First-principles data

Hg$_8$Se$_3$Te$_5$ (space group P3m1) | DFT (PBEsol) | volume per atom 32.5 Å³ per atom
LiPd$_2$VO$_4$ (space group P4/nmm) | r2SCAN meta-GGA | computed lowest unoccupied minus highest occupied band energy on the Brillouin-zone sampling grid (can exceed the band gap, 0 if smaller than 0.1 eV) 0.61 eV
ZrTi$_2$N$_3$ (space group I4/mmm), -2.25% uniaxial strain along [110] | BLYP (remark: doubtful) | strain energy 7.870 meV per atom
La2AuCu (space group Pmc21) | DFT (PBEsol) | average DOS within approximately ±0.2 eV of the Fermi level 0.783 states/eV per atom
Pd$_3$Au$_2$Al (space group Cmmm), -3% biaxial strain in the (001) plane, other dimensions held | DFT (PBEsol) | average DOS within approximately ±0.4 eV of the Fermi level 0.300 states/eV per atom | strain energy 35.41 meV per atom | average of the two in-plane principal stresses (tension taken as positive) -13.45 GPa
C8H21NO4S (space group P-1) | r2SCAN+D3(BJ) (remark: doubtful: it includes the strain energy of another functional's geometry) | formation energy from the elements -0.46 eV atom⁻¹
MgRh$_6$Pt (space group C2/m), at 7.5 GPa | r2SCAN meta-GGA | volume per atom 13.7 Å³ per atom
SnGe3Se3Te (space group Pm) | rev-vdW-DF2 | computed band gap 0.50 eV
Ag$_2$HgSnS$_2$Se$_2$ (space group Amm2) | B3PW91 (remark: doubtful) | extinction coefficient at 589 nm 0.428
TaCoNi$_2$Al$_4$ (space group P4/mmm) | DFT-LDA | formation energy from the elements -0.45 eV atom⁻¹
3R-niobium disulfide, at 4 GPa | r2SCAN+D3(BJ) | lattice parameter a 3.291 Å | length of lattice vector c 17.31 Å | calculated density 4.820 g/cm³ | nearest-neighbor distance averaged over all atoms 2.452 Å | smallest first-neighbour distance of niobium 2.450 Å | largest Nb–ligand distance in the first coordination shell 2.457 Å [observed: NbS2 (R3m) at ambient pressure: a = 3.34, c = 17.86 Å; NbS2 (rhombohedral, R3m) at ambient pressure: density 4.4 g/cm³ (298 K)]
CsCl-type strontium oxide, at 10 GPa | HSE06 hybrid DFT | computed minimum direct band gap 4.312 eV [observed: SrO (phase not stated) at ambient pressure: smallest direct gap 5.79 eV (2 K, at X)]
MgSn3 (space group Pm-3m) | MACE-MPA-0 (machine-learned potential) (remark: without LO-TO splitting) | highest Γ-point phonon frequency 141 1/cm
WAs2 (space group Pa-3) | r2SCAN meta-GGA | computed band gap 0.00 eV
TaPt6Sb (space group P4/mmm) | DFT (PBEsol) | average DOS within approximately ±0.2 eV of the Fermi level 0.753 states/eV per atom
Ag$_2$PuCl$_6$ (space group C2/m) | r2SCAN meta-GGA (remark: doubtful; without LO-TO splitting) | highest Γ-point phonon frequency 288 1/cm